Calculated properties

| crystal | case | functional | remark | activation barrier relative to the adsorbed state [eV] |
|---|---|---|---|---|
| hydroxylated monoclinic HfO₂(1̄11) surface with 2.3 terminal and 2.3 bridging OH groups per nm² | reaction O-H* + Ru(tmm)(CO)3 → O-Ru(CO)3(tmm·H)* (Ru(tmm)(CO)3 = tricarbonyl(trimethylenemethane)ruthenium), 1.31 nm² supercell | ωB97M-V//r2SCAN+rVV10 | r2SCAN+rVV10 missed its lab check on barriers; a lower path may exist; the adsorbed and transition states count from slightly different forms of the surface; the reference surface relaxed to a lower form; the surface rearranged as it relaxed | 1.60 |